First-principles data

Q: What does PBEsol against the same structure give for Y2Te3 [R-3m] (compare: structure)?
A: The PBEsol energy relative to the lower-energy structure in its trial report is 69 meV/atom.

Task: estimate the PBEsol against the same structure result for Rb$_2$KScF$_6$ [R3] (compare: structure).
Answer: PBEsol energy relative to the lower-energy structure in its trial report 25 meV/atom